First-principles data

Formula; Symmetry; Case; Functional; Result
Mo3Hf13N16; P3m1; -; DFT (r2SCAN); compression modulus 280 GPa
ScOs5Al7; I4mm; -; DFT (r2SCAN); cell volume per atom 14 Å3/atom
ZnNi2O5; C2/m; -; DFT (r2SCAN); "density ρ 5.14 g cm⁻³; E_hull (compound itself excluded from the hull) 140 meV atom⁻¹; cohesive energy per atom 4.10 eV/atom; DOS(EF) 0.12 per eV per atom"
GdCu8Cd3AlSn3Se4S12; Pm; -; hybrid DFT (HSE06); calculated band-gap energy 1.1 eV
Mn2O5As; Pnnm; -; r²SCAN+U; "density ρ 3.94 g cm⁻³; E_hull (compound itself excluded from the hull) -6 meV atom⁻¹"
InCu16B15Se16S16; P1; -; r²SCANh; cell volume per atom 16 Å3/atom
La4NaK3O8; R-3m; -; DFT (r2SCAN); "density ρ 4.77 g cm⁻³; E_hull (compound itself excluded from the hull) 13 meV atom⁻¹; cohesive energy per atom 5.49 eV/atom"
Ti3GeSi2(001); Cmcm; sites: 1; RPA, on RPBE's structures; "hydrogen adsorption energy in the random phase approximation -0.23 eV; nitrogen adsorption energy in the random phase approximation -1.29 eV; RPA adsorption energy of H relative to that of N 1.07 eV"
YLa3TlNa3Se8; R-3m; -; DFT (r2SCAN); compression modulus 38 GPa
Ir3Rh2; I4/mmm; -; DFT (r2SCAN); formation energy from the elements 0.0 eV/atom
Th5InTe4(001); Pmma; -; r²SCAN+rVV10; γ_surf 0.9 J/m^2
TiCs2Te3; C2/m; -; r²SCAN+rVV10; magnetization M 0.0 μ_B/atom